First-principles data

ZrIrGa2 in Cmcm; DFT-PBEsol; density of states within about 0.4 eV of the Fermi level 0.452 states/eV per atom
orthorhombic trinickel boride in No. 63; DFT (r2SCAN); density of states within about 0.4 eV of the Fermi level 0.801 states/eV per atom